{"formula": "monoclinic N6 Sc5 Y1", "sg": "P2/m", "xc": "RPBE", "formation enthalpy [eV atom⁻¹]": -1.67}
{"formula": "Pt3RuSiGe3", "sg": "Pm", "xc": "DFT-PBE", "remark": "doubtful: it includes the strain energy of another functional's geometry", "formation enthalpy [eV atom⁻¹]": -0.49}
{"formula": "rhombohedral ordered PbZr₀.₅Ti₀.₅O₃", "sg": "R3m", "case": "-2% uniaxial strain along [0001]", "xc": "DFT-PBEsol", "V/N [Å^3/atom]": 13.2}
{"formula": "cubic Ca3 Pb1", "sg": "Pm3̄m", "case": "+2% biaxial strain in the (110) plane", "xc": "DFT (LDA)", "strain energy [meV/atom]": 5.712, "⟨σ∥⟩ (tension positive) [GPa]": 1.496}
{"formula": "Hf9Ru4Ni", "sg": "P63/mmc", "xc": "DFT-PBE", "lattice parameter a [Å]": 8.400, "lattice parameter c [Å]": 8.642}
{"formula": "orthorhombic Hf1 Nb1 O8 Ti2", "sg": "Cmmm", "case": "on the lattice of HfTi2VO8", "xc": "DFT-PBEsol", "average nearest-neighbor distance [Å]": 1.954, "average nearest-neighbor distance at the 6-coordinate Nb site [Å]": 1.976}
{"formula": "tetragonal C2 F1 Ti3", "sg": "P4̄m2", "case": "+3.38% shear strain between [100] and [001]", "xc": "DFT-PBE", "calculated electronic band gap [eV]": 0.00}
{"formula": "monoclinic Cu5 Ni3", "sg": "Cm", "xc": "DFT-PBE", "remark": "doubtful", "density of states within about 0.2 eV of the Fermi energy [states/eV per atom]": 0.764}